Simulation summary

InAlPAs (Pmm2), +2% uniaxial strain along [100]
functional: PET-MAD-S 1.6 (machine-learned potential)
mean atomic volume: 24.4 Å^3/atom

Hf₂N₅Ti₂Zr (Cm, monoclinic), +1.2% isotropic strain within the (010) plane
functional: PBE
mean atomic volume: 11.2 Å^3/atom

Pt₂Si₂Th (P4/nmm, tetragonal), -3% isotropic strain within the (001) plane
functional: r²SCAN
mean atomic volume: 17.5 Å^3/atom

Sn4Si3C (Pm)
functional: rev-vdW-DF2
remark: without LO-TO splitting
ω_max(Γ): 713 cm^-1